Simulation summary

compound & symmetry & system & theory & surface energy per unit area [J/m^2] \\
\hline
NaGeSbO$_5$ & C2/c & (110) surface plane & r2SCAN+rVV10 & 1.4 \\
YNi3Si2 & Imma & (211) surface, no spin & r²SCAN & 1.7 \\
Zr3SnO8 & P-43m & (111) surface & r2SCAN+rVV10 & 1.5 \\
Sc$_5$Ge$_3$ & P6$_3$/mcm & (10$\bar{1}$0) surface plane & r²SCAN & 1.6 \\